| crystal | symmetry | case | theory | remark | result |
|---|---|---|---|---|---|
| CuGaHf | P6_3/mmc | - | HSE06 | - | computed VBM–CBM gap 0.00 eV |
| Ba2AgIrS4 | Amm2 | 2 + 2 superlattice | PBEsol | - | atomic volume 24.7 Å³/atom |
| MgPd3 | Pmmn | - | LAK | doubtful: it includes the strain energy of another functional's geometry | formation energy per atom -0.38 eV atom⁻¹ |
| Cs3Rb3Se5Te | P31m | (1,1) superlattice | PET-OMat-S+D3(BJ) (machine-learned potential) | - | formation energy per atom -0.92 eV atom⁻¹ |
| Ga2Pt2Rh | Cmmm | - | PBEsol | - | electronic DOS in a window of about ±0.4 eV centered on the Fermi energy 0.318 states/eV per atom |
| Sr2CaIn2Sb4 | C2/m | - | r²SCAN | - | electronic DOS in a window of about ±0.4 eV centered on the Fermi energy 0.158 states/eV per atom |
| Cd2GeN4Si | I-4 | (1,1) superlattice | TM | - | mh* (harmonic average over directions) 1.103 mₑ |
| HfTe2 | P6_3mc | - | HSE06 | - | computed VBM–CBM gap 0.00 eV |